Calculated properties

Formula	Space group	System	Functional	Mean distance from Mg to 4 O neighbours (for the defect's Mg) [Å]
wurtzite ZnO	P63mc	Mg on Zn's site, charge 0, C3v symmetry	RPBE at r2SCAN's lattice	1.950